Calculated properties

Crystal & Case & Method & Remark & Infrared intensity (per cell, field normal to the surface) [km/mol] \\
\hline
OH-terminated α-cristobalite SiO2(101) with 4.9 single Si-OH groups per nm² & band of the bend of OH bonded to Hf and In (one mode per cell) at the reacting site after the step Hf-O-H* + InMe3 → Hf-O-InMe2* + CH4 (earlier: HfCl4 binds at O-H and loses Cl as HCl, then H2O replaces the grafted group's Cl with OH, releasing HCl (three times)), cell covering 1.6 square nanometres & GGA-PBEsol & not checked against measurements; noisy force constants; the product may have lower forms & 0.8 \\